Simulation summary

crystal & space group & system & method & binding energy of chains in HSE06+TS [meV/Å] \\
\hline
orthorhombic NbI$_2$Br$_2$ & Immm, orthorhombic & scheme: MBD-FI, parts: chains & HSE06+TS (on r²SCAN+D3's structures) & 162 \\